rev-vdW-DF2 run on dissociation of adsorbed HCHO into adsorbed HCO and H on Br-precovered Mo(110) (6.2 Br atoms per nm²), 1.12 nm² cell (remark: this method missed its lab check on clean surfaces' barriers; any barrier to entering the layer is left out) finished: ETS − E(gas-phase reactant) = -1.42 eV
r2SCAN+rVV10 run on adsorbate-free Al (111) facet, N atom (bonded to 2 C and Sn; one of 2 alike) of intact adsorbed Sn(NMe2)4, coverage 0.91 per nm² (remark: partly dissociated, with a bond stretched by over 18%; at best metastable, as a reacted form is lower) finished: shortest N-C bond distance = 1.44 angstrom, distance from N to its farthest bonded C neighbor = 1.45 angstrom, length of the N–Sn bond = 2.07 angstrom, vertical distance above the highest heavy atom of the adsorbate-free surface = 4.2 angstrom
optB88-vdW on rev-vdW-DF2 geometries run on bare monoclinic HfO2(-111), ordered monolayer of the carboxylic acid C7HF5O2 (R-COOH → RCOO* + H*, R = pentafluorophenyl, H* on a surface anion), 2.29 molecules per nm², 1 per cell (remark: not checked against measurements) finished: energy change per molecule on reaction of the gas with the uncoated surface (negative if energy is released) = -3.06 eV
PBEsol ΔSCF on r2SCAN+rVV10 geometries run on bare W(110), F atom (bonded to W; F-W 1.84 Å; one of 2 alike) of intact adsorbed WF6, coverage 0.88 per nm² (remark: not checked against measurements; at best metastable, as a reacted form is lower) finished: F 1s binding energy shift relative to F bonded to W in gas-phase WF6 (work function of the adsorbate-free surface added) = -3.64 eV
PBEsol on r2SCAN geometries run on Ir (Fm-3m, No. 225), Os substitutional (remark: not checked against measurements) finished: solution energy of Os relative to bulk Os = -0.03 eV
r2SCAN+rVV10 run on zero-bias MIM junction of FE HfO2(001) (Pca2_1) with W(110) on both sides, 8 cation planes thick, bcc W strained to fit the film, abrupt single-domain model, polarization counted from cubic fluorite, with 1 O removed for each outermost cation at its top interface, polarized away from the top interface, at the interface that the polarization points away from (remark: not checked against measurements) finished: N_contacts/A for Hf(film)–W(electrode) = 30.6 per nm², minimum Hf(film)–W(electrode) interatomic distance d_min = 2.74 angstrom, average Hf(film)–W(electrode) contact distance = 3.32 angstrom
r²SCAN run on amorphous oxide with a metal composition of In:Ga:Zn = 1:4:1, O atom (bonded to 2 In and 1 Ga; 2.80 Å from the defect) at interstitial H (charge +1; as a hydroxyl; nearest metals Ga at 2.4 Å, Ga at 2.4 Å, Ga at 2.7 Å, In at 3.1 Å and Ga at 3.1 Å) (remark: such values missed their lab check; a learned potential made the glass) finished: ¹⁷O quadrupolar coupling constant C_Q = 5.11 MHz, electric-field-gradient (EFG) asymmetry η = 0.78
DD-PBE0 on HSE06 geometries run on baddeleyite (ZrO2), Al substitutional on Zr next to a missing O atom, charge 0, spin 1/2, on the O site with 3 Zr at a mean 2.09 Å, about C1 symmetry, nucleus: O with 1 Al at 1.85 Å and 2 Zr at 2.05 to 2.17 Å, 4.1 Å from the atom with the most spin finished: ¹⁷O hyperfine coupling (Axx + Ayy + Azz)/3 = -7.99 MHz, ¹⁷O anisotropic hfi parameter (A∥ − a)/2 = -1.11 MHz, oxygen-17 quadrupole coupling constant (QCC) = -1.35 MHz, ∫(ρ↑ − ρ↓) dV over the atom's Voronoi cell = 0.021 electrons
r²SCAN run on Ta substituting for Al at the Σ9 (221)[1-10] symmetric tilt grain boundary in CsCl-type NiAl, one solute atom per 0.74 nm² (remark: not checked against measurements; the cut leaves faces that lie above the crystal's plain ones) finished: effect of solute on work of separation, per solute atom, Rice-Wang (positive = cohesion-enhancing, negative = embrittling), ground-state solute site on either fracture surface = 0.09 eV, solute-induced change in work of separation, with the solute at its most stable site on either fracture surface = 0.02 J/m^2, ΔE_seg,surf vs substitutional site in bulk NiAl, most stable site on either fracture surface, negative if bound = -0.70 eV
GGA-PBEsol run on Ir solute at the Cu(111)∥bcc-Ta(110) CSL interface, one solute atom per 0.78 nm², matched at 14:10 surface cells, rotated by 10.2°, Ta strained by 3.1% and -2.7% (remark: not checked against measurements; an idealized interface, with no sites tried inside the Ta) finished: minimum segregation energy over all sites, relative to a substitutional site in bulk Cu (negative if bound) = -1.13 eV
r2SCAN+rVV10 run on (100) HfF4 with one additional HfF4 unit, reaction Hf* + 4 F* + 3 SiH4(g) → HfH3F(g) + 3 SiH3F(g) at the added Hf atom (originally bonded to 6 F), 1.52 nm² cell (remark: this method missed its lab check on which materials etch) finished: overall ΔE per removed atom = 5.64 eV
PBEsol on HSE06 geometries run on hexagonal GaN, Be substitutional on Ga next to a Mg substitutional on Ga, charge -1, spin 1/2, about C1 symmetry, nucleus: Ga with 4 N at 1.94 to 1.96 Å, 3.44 Å from the atom with the most spin (remark: the isotropic part lacks core polarization) finished: isotropic hf interaction constant a of ⁶⁹Ga = -20.3 MHz, ⁶⁹Ga anisotropic hyperfine parameter b (A∥ = a + 2b) = 0.48 MHz